{"formula": "bare Cu(111) slab", "case": "tetrakis(dimethylamido)hafnium adsorbed on a full inhibitor layer of iodoethane (bound by EtI → C2H5* + I*; 2.7 per nm²), supercell area 1.48 nm², p_gas = 10 Pa", "xc": "transition-state theory on r²SCAN+rVV10", "remark": "not checked against measurements; with estimated vibrations", "log10 of the equilibrium fractional coverage by the intact molecule, ignoring reactions (250 °C)": -8.9}
{"formula": "bare (100) face of TiN", "case": "Mo(C6H6)2 adsorbed on a full inhibitor layer of acetic acid (bound by AcOH → C2H3O2* + ½ H2; 5.6 per nm²), supercell area 1.78 nm², p_gas = 10 Pa", "xc": "transition-state theory on rev-vdW-DF2//r²SCAN+rVV10", "remark": "not checked against measurements; a structure isn't fully relaxed; with estimated vibrations", "log10 of the equilibrium fractional coverage by the intact molecule, ignoring reactions (250 °C)": -9.2}
{"formula": "amorphous SiO2 with 4.1 OH/nm²", "case": "tricarbonyl(trimethylenemethane)ruthenium adsorbed on a full inhibitor layer of (tert-butyl)(dimethylamino)dimethylsilane (bound by SiMe2(tBu)(NMe2) + H* → SiC6H15* + C2H7N; 2.1 per nm²), supercell area 1.45 nm², p_gas = 10 Pa", "xc": "transition-state theory on HSE06-D3(BJ)//r²SCAN+rVV10", "remark": "not checked against measurements; one patch of a glass that a learned potential made; the slab has a lower form; with estimated vibrations", "log10 of the equilibrium fractional coverage by the intact molecule, ignoring reactions (250 °C)": -7.9}
{"formula": "amorphous HfO2 with 6.7 OH/nm²", "case": "H2O adsorbed on a full inhibitor layer of benzenethiol (bound by PhSH + OH* → C6H5S* + H2O; 4.2 per nm²), supercell area 1.19 nm², p_gas = 10 Pa", "xc": "transition-state theory on r²SCAN+rVV10", "remark": "this method missed its lab check on layers' densities and losses; one patch of a glass that a learned potential made", "log10 of the equilibrium fractional coverage by the intact molecule, ignoring reactions (250 °C)": -2.0}
{"formula": "bare Ru(0001) slab", "case": "H2 adsorbed on a full inhibitor layer of methanesulfonic acid (bound by MeSO3H → CH3SO3* + ½ H2; 5.7 per nm²), supercell area 1.57 nm², p_gas = 10 Pa", "xc": "transition-state theory on rev-vdW-DF2//r²SCAN+rVV10", "remark": "r2SCAN+rVV10 missed its lab check on layers' densities and losses; the reference surface relaxed to a lower form", "log10 of the equilibrium fractional coverage by the intact molecule, ignoring reactions (250 °C)": -4.7}
{"formula": "(110) face of silicon in which every outermost atom carries one hydrogen atom", "case": "methylsilane adsorbed, supercell area 1.25 nm², p_gas = 10 Pa", "xc": "transition-state theory on rev-vdW-DF2//r²SCAN+rVV10", "remark": "not checked against measurements", "log10 of the equilibrium fractional coverage by the intact molecule, ignoring reactions (250 °C)": -9.0}
{"formula": "amorphous TiO2 with 4.1 OH/nm²", "case": "H2 adsorbed on a full inhibitor layer of butanethiol (bound by BuSH + OH* → C4H9S* + H2O; 2.7 per nm²), supercell area 1.46 nm², p_gas = 10 Pa", "xc": "transition-state theory on optB88-vdW//r²SCAN+rVV10", "remark": "r2SCAN+rVV10 missed its lab check on layers' densities and losses; one patch of a glass that a learned potential made", "log10 of the equilibrium fractional coverage by the intact molecule, ignoring reactions (250 °C)": -7.0}
{"formula": "bare Mo(110) slab", "case": "MoO2Cl2 adsorbed on a full inhibitor layer of trimethoxy(phenyl)silane (bound by SiPh(OMe)3 → SiC9H13O3* + ½ H2; 1.3 per nm²), supercell area 1.54 nm², p_gas = 10 Pa", "xc": "transition-state theory on r²SCAN+rVV10", "remark": "not checked against measurements; with estimated vibrations", "log10 of the equilibrium fractional coverage by the intact molecule, ignoring reactions (400 °C)": 0.0}
{"formula": "amorphous Al2O3 with 7.2 OH/nm²", "case": "MoO2Cl2 adsorbed on a full inhibitor layer of acetic acid (bound by AcOH + OH* → C2H3O2* + H2O; 5.4 per nm²), less one molecule per cell,, supercell area 1.11 nm², p_gas = 10 Pa", "xc": "transition-state theory on optB88-vdW//r²SCAN+rVV10", "remark": "not checked against measurements; one patch of a glass that a learned potential made; the reference layer relaxed to a lower form; the slab has a lower form; with estimated vibrations", "log10 of the equilibrium fractional coverage by the intact molecule, ignoring reactions (400 °C)": -5.2}
{"formula": "a-Si3N4 surface bearing 4.3 NH2 groups and 4.3 NH groups per nm²", "case": "tricarbonyl(trimethylenemethane)ruthenium adsorbed on a full inhibitor layer of HCOOH (bound by HCOOH + NH2* → CHO2* + NH3; 4.3 per nm²), supercell area 1.16 nm², p_gas = 10 Pa", "xc": "transition-state theory on rev-vdW-DF2//r²SCAN+rVV10", "remark": "not checked against measurements; one patch of a glass that a learned potential made; the slab has a lower form; with estimated vibrations", "log10 of the equilibrium fractional coverage by the intact molecule, ignoring reactions (250 °C)": -9.3}
{"formula": "bare W(110)", "case": "tetrakis(dimethylamido)hafnium adsorbed on a full inhibitor layer of butylphosphonic acid (bound by BuPO3H2 → PC4H10O3* + ½ H2; 5.4 per nm²), 1.48 nm² cell, gas at 10 Pa", "xc": "transition-state theory on optB88-vdW//r²SCAN+rVV10", "remark": "not checked against measurements; with estimated vibrations", "log10 of the equilibrium fractional coverage by the intact molecule, ignoring reactions (250 °C)": -6.7}
{"formula": "bare Pt(111) slab", "case": "bis(cyclopentadienyl)ruthenium adsorbed, supercell area 1.07 nm², p_gas = 10 Pa", "xc": "transition-state theory on rev-vdW-DF2//r²SCAN+rVV10", "remark": "this method missed its lab check on desorption; crowded by its periodic images; its electronic state is in doubt; the adsorbed molecule has a nearly broken bond", "log10 of the equilibrium fractional coverage by the intact molecule, ignoring reactions (250 °C)": 0.0}
{"formula": "hydroxylated monoclinic ZrO2(-111), with 4.5 bridging OH per nm²", "case": "H2O adsorbed on a full inhibitor layer of 3-hexyne (bound by hexyne + H* → C6H11*; 3.0 per nm²), 1.33 nm² cell, gas at 10 Pa", "xc": "transition-state theory on optB88-vdW//r²SCAN+rVV10", "remark": "r2SCAN+rVV10 missed its lab check on layers' densities and losses", "log10 of the equilibrium fractional coverage by the intact molecule, ignoring reactions (250 °C)": -1.7}
{"formula": "model native oxide of Mo: a-MoO3, 4.1 OH nm⁻²", "case": "ethanol adsorbed, supercell area 1.46 nm², p_gas = 10 Pa", "xc": "transition-state theory on optB88-vdW//r²SCAN+rVV10", "remark": "not checked against measurements; one patch of a glass that a learned potential made", "log10 of the equilibrium fractional coverage by the intact molecule, ignoring reactions (250 °C)": -2.0}
{"formula": "OH-terminated a-WO3 (4.1 OH/nm²) as a model for tungsten native oxide", "case": "MoO2Cl2 adsorbed on a full inhibitor layer of ethanol (bound by EtOH + OH* → C2H5O* + H2O; 3.4 per nm²), supercell area 1.46 nm², p_gas = 10 Pa", "xc": "transition-state theory on ωB97M-V//r²SCAN+rVV10", "remark": "not checked against measurements; one patch of a glass that a learned potential made; with estimated vibrations", "log10 of the equilibrium fractional coverage by the intact molecule, ignoring reactions (400 °C)": -7.2}
{"formula": "disordered RuO2 layer on Ru(0001), with 3.8 OH per nm² (a model of ruthenium's native oxide)", "case": "MoCl5 adsorbed on a full inhibitor layer of bis(dimethylamino)dimethylsilane (bound by SiMe2(NMe2)2 + H* → SiC4H12N* + C2H7N; 1.9 per nm²), less one molecule per cell,, supercell area 1.57 nm², p_gas = 10 Pa", "xc": "transition-state theory on optB88-vdW//r²SCAN+rVV10", "remark": "not checked against measurements; its electronic state is in doubt; one patch of a glass that a learned potential made; with estimated vibrations", "log10 of the equilibrium fractional coverage by the intact molecule, ignoring reactions (400 °C)": 0.0}